First-principles data

hybrid DFT (HSE06) run on SrH4N2 (I41/amd), (001) surface, 5.5 Å film finished: ionization energy = 4.7 eV
hybrid DFT (HSE06) run on Cd4 Se1 Te6 Zn3 (R3m), antimony replacing tellurium (site 3 of 6), substituted fraction x = 1/18 finished: calculated energy separation between the highest filled and lowest empty states = 0.000 eV
DFT (r2SCAN) run on titanium copper oxide (Ti3Cu2O) (P4132), neutral copper vacancy, 24-atom host supercell, chemical potentials taken from the elemental phases finished: formation energy = 2.2 eV
r²SCAN+SOC run on Ti4Ir3 intermetallic (P63/m), (0001)-oriented surface, 11.0 Å thick (remark: doubtful: it includes the strain energy of another functional's geometry) finished: surface formation energy = 2.3 J/m2
r²SCAN+D3(BJ) run on Ge1 Te3 Ti1, 2D sheet (remark: doubtful: a missing or small moment may come from starting with too little spin, or none) finished: WF = 4.5 eV
DFT (r2SCAN) run on IrCo4Ag3 intermetallic (P3m1), (11-20)-oriented surface, 6.7 Å thick finished: net spin moment = 1.1 μB/atom
DFT (r2SCAN) run on palladium gold oxide (PdAuO2) (P63/mmc), neutral palladium vacancy, 32-atom host supercell finished: mean density of states in a window of roughly ±0.4 eV centred on E_F = 0.441 states/eV per atom
vdW-DF-cx run on BaPtZnIn (R3m), (11-20) surface, 9.0 Å film (remark: doubtful) finished: mean density of states in a window of roughly ±0.2 eV centred on E_F = 0.615 states/eV per atom
DFT (LDA) run on yttrium bromide (YBr3), 2D sheet finished: ionization energy = 7.5 eV
DFT (r2SCAN) run on ZrNb4Mn5 intermetallic (P4/mmm), (110)-oriented surface, 4.3 Å thick (remark: doubtful) finished: surface formation energy = 1.9 J/m2
PET-OMat-S (machine-learned potential) run on ruthenium palladium silicide (Ru4PdSi5) (P4/mmm) finished: arithmetic mean of the Voigt and Reuss shear moduli = 74.39 GPa, aggregate Young's modulus Y (VRH) = 200.6 GPa, single-crystal elastic constant C11 = 406.6 GPa, single-crystal elastic constant C12 = 111.2 GPa, single-crystal elastic constant C13 = 163.3 GPa, single-crystal elastic constant C33 = 302.1 GPa
r²SCAN+SOC run on TiNb2Ge6 (C222), (001) surface, 20.3 Å film (remark: doubtful: it includes the strain energy of another functional's geometry) finished: surface formation energy = 2.0 J/m2
hybrid DFT (HSE06) run on potassium thallium chloride (KTlCl4) (I41/a), (001)-oriented surface, 7.5 Å thick finished: calculated energy band gap = 4.2 eV
r²SCAN+SOC run on yttrium scandium selenide (YScSe2) (P-3m1), neutral scandium-on-yttrium antisite, 36-atom host supercell, chemical potentials taken from the elemental phases (remark: doubtful: it includes the strain energy of another functional's geometry) finished: formation energy = 0.4 eV
DFT (PBEsol) run on SrMg2PtIn intermetallic (I4mm), neutral strontium vacancy, 25-atom host supercell, chemical potentials taken from the elemental phases finished: formation energy = 2.2 eV
r²SCAN+SOC run on Rh2Pt intermetallic (I4/mmm), (100)-oriented surface, 8.1 Å thick (remark: doubtful: it includes the strain energy of another functional's geometry) finished: surface formation energy = 2.5 J/m2
PET-OMat-S (machine-learned potential) run on V2Ru intermetallic (P-3m1) (remark: without LO-TO splitting) finished: highest optical phonon frequency at Γ = 273 cm-1
DFT (LDA) run on C5 Si4 Sn1 (P3m1), antimony replacing silicon (site 1 of 4), substituted fraction x = 1/16 (remark: doubtful: it includes the strain energy of another functional's geometry) finished: substitution energy E_sub = 4.0 eV
BEEF-vdW run on S5 Se1 Ta1 W2 (Cm), phosphorus replacing sulfur (site 3 of 3), 5% P substitution finished: mean density of states in a window of roughly ±0.4 eV centred on E_F = 0.439 states/eV per atom
PET-OMat-S (machine-learned potential) run on Hf4 Se1 Te3 (C2) finished: polycrystalline transverse sound velocity = 2.300 km/s, Debye temperature Θ_D from the average sound velocity = 269.8 K
DFT (r2SCAN) run on lanthanum aluminum silicide (La2AlSi) (Pmc21), (010)-oriented surface, 18.2 Å thick finished: mean density of states in a window of roughly ±0.2 eV centred on E_F = 0.994 states/eV per atom
HSE06+D3(BJ) run on Ag1 C1 N1 O1 (P21/m), beryllium replacing nitrogen, substituted fraction x = 1/12 (remark: doubtful: it includes the strain energy of another functional's geometry) finished: substitution energy E_sub = 2.5 eV
DFT (LDA) run on lead cadmium tin selenide (PbCdSn2Se4) (P-1), neutral copper at an interstitial site, 32-atom host supercell finished: calculated largest energy gap near the Fermi level = 0.405 eV, calculated energy separation between the highest filled and lowest empty states = 0.000 eV
hybrid DFT (HSE06) run on lanthanum cobalt nitride (LaCoN3) (C2/m), (010)-oriented surface, 6.0 Å thick finished: electron affinity χ = 2.2 eV
HSE12 run on Br2 Cl4 Fr2 Po1(100) (I4/mmm), 7.7 Å thick finished: calculated min. direct gap = 4.521 eV
DFT (PBEsol) run on scandium nickel phosphide (ScNiP) (Pnma), (100)-oriented surface, 9.4 Å thick finished: WF = 4.6 eV
PET-OMat-S (machine-learned potential) run on Pt7Sn3 intermetallic (C2/m), (100)-oriented surface, 15.2 Å thick finished: surface formation energy = 0.8 J/m2
DFT (PBEsol) run on Mg4IrRh3 intermetallic (R-3m), (10-10)-oriented surface, 3.8 Å thick finished: surface formation energy = 1.6 J/m2
hybrid DFT (HSE06) run on C7 Ge1 Si7 W1 (Cm), dopants on mutually distant sites finished: mean density of states in a window of roughly ±0.4 eV centred on E_F = 0.144 states/eV per atom
DFT (PBEsol) run on Al3 As3 In1 P1(11-20) (P3m1), 10.1 Å thick finished: electron affinity χ = 4.0 eV
DFT (r2SCAN) run on NbCoNiAl intermetallic (F-43m), (110)-oriented surface, 4.2 Å thick finished: surface formation energy = 2.2 J/m2
DFT (r2SCAN) run on orthorhombic WO3 (Pbcn) finished: calculated largest energy gap near the Fermi level = 1.772 eV, calculated energy separation between the highest filled and lowest empty states = 1.772 eV; vs measured: WO3 (phase not stated): band gap 2.8 eV (orthorhombic)